{"compound": "bare β-Ga2O3 (010) surface", "system": "surface Ga atom (bonded to 3 O, and to C of the adsorbate; 0.2 Å below the adsorbate-free surface's top heavy atom) beside reacted hexafluorobutadiene (split into F (on Ga) and C4F5 (on Ga and O)), surface coverage 0.73 nm⁻²", "method": "r²SCAN on r²SCAN+rVV10 geometries", "remark": "the surface is metastable, as it has a lower form; other products may be lower", "ground-state QTAIM charge of Ga [e]": 1.68, "atoms-in-molecules (AIM) charge on Ga with the core vacancy present and its charge counted [e]": 2.00}
{"compound": "H transfer to the surface, AlH2(N(CH3)3)* → AlH(N(CH3)3)* + H*, on Al-terminated Ni2Al3(10-11)", "method": "rev-vdW-DF2", "remark": "this method missed its lab check", "intrinsic activation energy of the surface step, from the adsorbed reactant [eV]": 0.36}
{"compound": "ferroelectric orthorhombic HfO2", "system": "nitrogen dopant on an oxygen site, on O bonded to 3 Hf at 2.10 Å on average, magnetization 0 μB per cell at charge +1 and 1 μB per cell at charge 0", "method": "DFT-r2SCAN", "remark": "a lower electronic state was found; one vibration describes it poorly; such values missed their lab check", "electron–phonon coupling strength (Huang–Rhys factor) in charge state +1, from the geometry of charge state 0": 27, "effective harmonic phonon energy of the q = +1 potential energy curve in the +1/0 configuration coordinate diagram [meV]": 50, "electron–phonon coupling strength (Huang–Rhys factor) in charge state 0, from the geometry of charge state +1": 110, "effective harmonic phonon energy of the q = 0 potential energy curve in the +1/0 configuration coordinate diagram [meV]": 36}
{"compound": "alpha-quartz SiO2", "space_group": "P3221", "system": "Zr on Si's site next to a vacancy of O, net spin 0 μB at charge 0 and 1 μB at charge -1", "method": "DFT-HSE06", "remark": "such barriers missed their lab check, and real ones can be far lower", "classical electron trapping barrier from configuration-coordinate potential energy curves, defect charge 0 before capture [eV]": 0.00, "Marcus barrier for conduction-band electron capture by the 0 charge state [eV]": 0.00}
{"compound": "a-InGaZnO (In:Ga:Zn = 5:1:3)", "system": "Zn atom (neighbours O at 1.95, 1.99, 2.01 and 2.01 Å; nearest metal In at 3.07 Å; 2.89 Å from the defect) at an O vacancy (charge +2; the missing O was bonded to 2 In and 1 Ga; nearest metals In at 1.4 Å, In at 2.5 Å, Zn at 2.9 Å, Ga at 3.0 Å and Zn at 3.3 Å)", "method": "HSE06 on r²SCAN geometries", "remark": "such values missed their lab check; a learned potential made the glass; includes a lasting rearrangement of the glass", "⁶⁷Zn NMR quadrupolar coupling parameter C_Q [MHz]": -13.7, "EFG asymmetry parameter η": 0.61}
{"compound": "aqueous conversion of [Ce(C5H7NO4)(H2O)5]⁺ (square antiprismatic, doublet, ligand bound by 1 amine N and 2 carboxyl O) to [Ce(C5H7NO4)(H2O)6]⁺ (tricapped trigonal prismatic, doublet, ligand bound by 1 amine N and 2 carboxyl O)", "system": "balanced by liquid water; ligand, in any protonation state: L-glutamate", "method": "ωB97M-V/SMD//B3LYP-D4 with no outer waters", "remark": "not checked against measurements", "ΔG°(25 °C) [kJ/mol]": 4.2}
{"compound": "GaAl7N8", "space_group": "Cm", "system": "Pb on Al's site, an ordered alloy, on the 2a site with 4 N neighbours at a mean 1.90 Å", "method": "DFT-HSE06", "nearest-neighbour Pb–N distance, charge state +1 [angstrom]": 2.10, "Pb dopant offset from the lattice site at q = +1 [angstrom]": 0.01, "nearest-neighbour Pb–N distance, charge state 0 [angstrom]": 2.20, "Pb dopant offset from the lattice site at q = 0 [angstrom]": 0.04, "nearest-neighbour Pb–N distance, charge state -1 [angstrom]": 2.26, "Pb dopant offset from the lattice site at q = -1 [angstrom]": 0.13}
{"compound": "an O vacancy with added N near the interface of monoclinic HfO2(001) on amorphous SiO2", "system": "5.9 Å into the monoclinic HfO2 from interface 1", "method": "DFT-HSE06", "remark": "one site in one model; this method missed its lab check", "height of the +4/+3 charge-state transition level above the valence band maximum of monoclinic HfO2 [eV]": 1.01, "height of the +3/+2 charge-state transition level above the valence band maximum of monoclinic HfO2 [eV]": 1.17, "height of the +2/+1 charge-state transition level above the valence band maximum of monoclinic HfO2 [eV]": 1.53, "height of the +1/-1 charge-state transition level above the valence band maximum of monoclinic HfO2 [eV]": 2.10}